tetragonal LaAg4Zn2 [I4/mmm]; PET-OMat-S (machine-learned potential); E_form -0.23 eV/atom
cubic MgYPt4 [F-43m]; HSE06; E_form -1.04 eV/atom
tetragonal ordered Ga0.5Al0.5P [P-4m2]; PBEsol; E_form -0.49 eV/atom
cubic Sr6ZrO8 [Fm-3m]; r2SCAN+rVV10 (remark: doubtful: it includes the strain energy of another functional's geometry); E_form -3.25 eV/atom
orthorhombic NbW2Si6 [C222]; r2SCAN+rVV10; E_form -0.36 eV/atom
tetragonal PtCuAl2 [I-4m2]; r2SCAN+rVV10; E_form -0.63 eV/atom
RbTlIn2Cl4 [P2/m]; PBEsol; E_form -1.12 eV/atom
tetragonal Y4Cu2LiAgC2 [I4/mmm]; BEEF-vdW; E_form -0.14 eV/atom